First-principles data

EAM (force field) predicts that Ag3Cu in P4/mmm has an average volume per atom of 15.7 Å³/atom.
DFT (PBEsol) predicts that ruthenium monohydride in Fm3̄m has an average volume per atom of 7.7 Å³/atom.
PET-MAD-S 1.6 (machine-learned potential) predicts that AuAg₄Sn in P1̄ has an average volume per atom of 18.5 Å³/atom.
r2SCAN meta-GGA predicts that Mg₂In₄AlZnSn₄ in I222 has an average volume per atom of 24.8 Å³/atom.
r2SCAN meta-GGA gives Pt2CuZn in R-3m an average volume per atom of 14.0 Å³/atom.
r2SCAN meta-GGA gives Sc₃SeS₂ in Immm an average volume per atom of 18.6 Å³/atom.
r2SCAN meta-GGA predicts that Cu₂SbTe₃ in Cc has an average volume per atom of 28.8 Å³/atom.
HISS gives Ca5In in P-1 an average volume per atom of 38.7 Å³/atom.